Computed values

[HSE06] orthorhombic AgTi2Zr2 (Cmmm, no. 65), m/n superlattice, m = 1, n = 1: V/N = 19.7 Å^3/atom
[PBEsol] orthorhombic Pb4Ca2Te3Se3 (Pmmm, no. 47), m/n superlattice, m = 1, n = 1: V/N = 30.4 Å^3/atom
[PET-OMat-S (machine-learned potential)] cubic AsTe (Fm-3m, no. 225): V/N = 26.0 Å^3/atom
[MACE-MPA-0 (machine-learned potential)] monoclinic Bi4Sn4RbCs3 (Cm, no. 8): V/N = 43.3 Å^3/atom